Calculated properties

amorphous Ga2O3, Ga atom (bonded to 4 O; 2.65 Å from the defect) at an O vacancy with one H 3.0 Å away (charge -1; as H on metal; the missing O was bonded to 3 Ga; the metals nearest to the vacant site are Ga at 1.0 Å, Ga at 1.8 Å, Ga at 2.5 Å, Ga at 3.0 Å and Ga at 3.2 Å)
functional: LAK on r2SCAN geometries
remark: such values missed their lab check; a learned potential made the glass; metals trap two of the electrons; includes a lasting rearrangement of the glass
⁷¹Ga C_Q: 37.8 MHz

amorphous In-Ga-Zn oxide (In:Ga:Zn = 1:1:4), O atom (neighbours Ga at 1.86 Å (which has 4 O), Zn at 1.95 Å (4 O), Zn at 1.95 Å (4 O)), defect-free, quenched sample 5, 1 eV broadening, energy scale calibrated to ZnO's measured peak
functional: r2SCAN with half a core hole
remark: such values missed their lab check; a learned potential made the glass
O K-edge absorption threshold (taken at a cross-section of 0.25 Mb): 532.05 eV
center of gravity of the O K-edge absorption from 528 to 548 eV: 538.78 eV
photon energy of the 1st of 2 absorption maxima at the oxygen K edge: 534.5 eV
O K-edge absorption peak energy (2nd of 2 peaks): 537.2 eV

a-In–Ga–Zn–O with cation ratio In:Ga:Zn = 1:4:1, O atom (bonded to 1 In, 2 Ga and 1 Zn; 2.53 Å from the defect) at an O vacancy holding one H (charge -1; as H on metal; the missing O was bonded to 1 In and 2 Ga; nearest metals In at 1.7 Å, Ga at 1.9 Å, Ga at 1.9 Å, Ga at 3.2 Å and Ga at 3.6 Å)
functional: LAK on r2SCAN geometries
remark: such values missed their lab check; a learned potential made the glass; metals trap two of the electrons, and in HSE06 such forms are almost never as stable as charge +1
¹⁷O quadrupole coupling constant (C_Q): -3.39 MHz

HfS<sub>2</sub> (P-3m1), 1T polytype, in shear on (0001) along [1-100], other stresses relaxed
functional: r2SCAN+rVV10
remark: this method missed its lab check; the indices depend on the axes' setting, which may be turned 180° about c from the usual one
ideal shear strength τ<sub>max</sub> (first peak of true stress vs. strain): 0.45 GPa
τ<sub>ideal</sub>/G: 0.043

isolated Au adatom on strained Ru(0001) (in-plane ε<sub>xx</sub> = ε<sub>yy</sub> = −1.5%)
functional: RPBE
remark: not checked against measurements
lowest hopping diffusion barrier: 0.084 eV

bare rutile GeO2(110), reaction Ge* + Hacac(g) → Ge(acac)* + H* (on O) at a top Ge atom (originally bonded to 5 O), 1.43 nm² cell
functional: RPBE//r2SCAN+rVV10
remark: not checked against measurements; sensitive to the slab's thickness
energy of reaction for ligand uptake: -0.40 eV

β-ZrF<sub>4</sub>(100) with one added ZrF<sub>4</sub> unit, reaction Zr(CH3CN)2* + 4 F* → ZrF4(CH3CN)2(g) at the added Zr atom (originally bonded to 6 F), 1.54 nm² cell
functional: r2SCAN+rVV10
remark: not checked against measurements
desorption energy of the etching product: 3.48 eV

bare Mo(110), band of the umbrella of CH3 bonded to Mo and Si (mixed with the antisymmetric deformation of CH3 bonded to Mo and Si; 2 modes per cell) at the reacting site before the step F* + SiMe3* → SiMe3F (earlier: SiMe3F dissociates at its bond to F), 1.1 nm² cell
functional: rev-vdW-DF2
remark: such values missed their lab check in r2SCAN+rVV10
ω<sub>harm</sub> (intensity-weighted mean): 1304 cm-1

ordered In<sub>0.25</sub>Al<sub>0.75</sub>As (P-43m), Au<sub>In</sub>, an ordered alloy, with the pure elements as reservoirs
functional: rev-vdW-DF2 with HSE06 band edges
remark: not checked against measurements
energy of defect formation with the Fermi level at the gap centre: 1.74 eV
thermodynamically stable charge state at E<sub>F</sub> = E<sub>VBM</sub> + E<sub>g</sub>/2: -1 e

bixbyite O<sub>3</sub>Y<sub>2</sub>, V<sub>O</sub>–Al<sub>Y</sub> complex, charge 0, on the Y site with 6 O at 2.25 to 2.33 Å, atom: Y with 5 O at 2.22 to 2.30 Å, 2.3 Å from the defect
functional: r2SCAN ΔSCF
remark: such values missed their lab check, which had only other elements
Y 3d binding energy shift with respect to the corresponding site in the pristine bulk: -0.12 eV
Y 3d XPS chemical shift vs. the mean of all yttrium sites in the defect-free crystal: -0.14 eV
initial-state term of ΔE<sub>B</sub>(Y 3d) (defective minus perfect crystal, same site): 0.24 eV
final-state contribution to the Y 3d core-level shift relative to the same site in the perfect crystal: -0.36 eV

CNb (Fm-3m), chlorine interstitial migration, at rest Cl takes a site of C and pushes that atom out, under 1 bar each of HCl and H2, as if the solution stayed dilute and no compound formed
functional: r2SCAN+rVV10 + harmonic transition-state theory on rescaled r2SCAN geometries and vibrations
remark: not checked against measurements; the defect's cell may have distorted, which slightly raises its energy; the small cell strains the interstitial, raising its energy; the small cell strains the saddle, raising its energy; a lower path may have been missed; reaching this path from the most stable site may cost more
common logarithm of the permeability coefficient in atoms per metre per second at 100 °C: -140.7
common logarithm of the permeability coefficient in atoms per metre per second at 400 °C: -70.4
common logarithm of the permeability coefficient in atoms per metre per second at 800 °C: -37.7

baddeleyite-type HfO<sub>2</sub>, Sn<sub>Hf</sub>–Sn<sub>Hf</sub> complex, charge +1, spin 1/2, about C1 symmetry, nucleus: Hf with 7 O at 2.03 to 2.21 Å, 2.18 Å from the atom with the most spin
functional: PBEsol on HSE06 geometries
integrated spin magnetization in the atom's Voronoi volume: -0.008 electrons

shorted MFM stack of RuAl(110)/o-Hf<sub>0.5</sub>Zr<sub>0.5</sub>O<sub>2</sub>(001) (Pca21)/RuAl(110), 8 cation planes thick, ordered alloy, CsCl-type RuAl strained to fit the film, abrupt single-domain model, polarization counted from cubic fluorite, with 1/2 H added for each outermost cation at its top interface, polarized toward the top interface
functional: HSE06 band edges on the r2SCAN+rVV10 line-up
remark: this method missed its lab check
conduction-band offset from the electrode Fermi level (P away from the interface): 2.06 eV
electron Schottky barrier height with polarization pointing toward the interface: 2.32 eV
φ<sub>Bp</sub> at the interface where P points from the electrode into the film: 3.71 eV
p-type Schottky barrier with polarisation pointing towards the interface: 3.45 eV

amorphous ternary oxide containing gallium and zinc in a mole ratio of 1 to 5, nearest metal to an H on metal at an O vacancy holding one H (charge -1; with two electrons trapped on metals)
functional: LAK on r2SCAN geometries
remark: such values missed their lab check; a learned potential made the glass; some sites may ionize in a larger cell; some sites aren't minima in HSE06; most sites are probably less stable than at charge +1
mean absolute ⁶⁷Zn quadrupolar coupling constant C_Q over 19 sites where that atom is Zn: 19.5 MHz
⁶⁷Zn NMR quadrupolar coupling magnitude abs(C_Q), lowest of 19 Zn sites: 10.8 MHz
max abs(C_Q) of ⁶⁷Zn over 19 sites where the atom is Zn: 40.1 MHz
SD (1σ) of abs(C_Q) for ⁶⁷Zn over 19 Zn sites: 6.9 MHz
mean abs(C_Q) of ⁶⁷Zn over 4 sites coordinated by 2 O and 1 H: 15.6 MHz
mean abs(C_Q) of ⁶⁷Zn over 14 sites coordinated by 3 O and 1 H: 19.1 MHz

bare α-Al2O3(0001), Cl atom (in Cl5W; bonded to W, and to Al of the surface; Cl-W 2.53 Å, Cl-surface Al 2.29 Å) of reacted WCl6 (split into Cl5OW (with O from the slab, on Al) and Cl (on Al)), coverage 0.73 per nm²
functional: r2SCAN on r2SCAN+rVV10 geometries
remark: other products may be lower
ground-state QTAIM charge of Cl: -0.68 e
final-state Bader charge of Cl, including the core-hole charge: 0.01 e
Bader electrons gained by the adsorbate upon core-hole creation (overestimates the charge transfer): 0.16

Mg ad-cluster of 5 atoms on Ir(111), unreacted with the surface
functional: r2SCAN+rVV10
remark: this method missed its lab check
heaped or upright minus flat-lying energy difference: 1.34 eV